Simulation summary

When platinum (Cmcm) is calculated with LDA (VWN) (remark: doubtful: it includes the strain energy of another functional's geometry), the energy relative to fcc is 63.64 meV per atom.